Calculated properties

| Compound | Case | Theory | Remark | Quadrupole coupling C_Q of ¹⁷O [MHz] | Field-gradient asymmetry η |
|---|---|---|---|---|---|
| amorphous InGaZnO4 with a low mass density of 4.75 g cm⁻³ | O atom (bonded to 1 In, 1 Ga and 1 Zn; to 1 In and 2 Ga without the defect; 3.78 Å from the defect) at interstitial H (charge -1; as a hydroxyl; nearest metals Zn at 2.3 Å, Ga at 2.3 Å, In at 2.6 Å, In at 2.8 Å and In at 2.8 Å) | DFT-r2SCAN | such values missed their lab check; a learned potential made the glass; it may ionize in a larger cell; metals trap two of the electrons, and in HSE06 such forms are almost never as stable as charge +1; includes a lasting rearrangement of the glass | 5.14 | 0.48 |